GGA-PBEsol gives SrZrO3 (perovskite) with vacancy concentrations of 1/8 V_Zr and 2/8 V_O per formula unit (lowest arrangement found, stress-free, space group P1, pseudocubic axes a ≤ b ≤ c) (remark: not checked against measurements; the perovskite cell is partly reconstructed; an anion lies between two sites, so this means little; includes local shifts around the defects) a mean polar displacement of Zr along a of 0.050 Å, a mean polar displacement of Zr along b of 0.310 Å, a mean polar displacement of Zr along c of 0.079 Å and an ionic polarization from formal charges of 52.9 μC/cm².